DFT results

r2SCAN predicts that AgAl3AsPS2 (space group Pmc21) has a volume per atom of 22 Å3/atom.

r2SCAN gives an Al2 Hg1 Li2 S5(010) slab (space group Cm, monoclinic) a surface energy of 0.4 J m-2.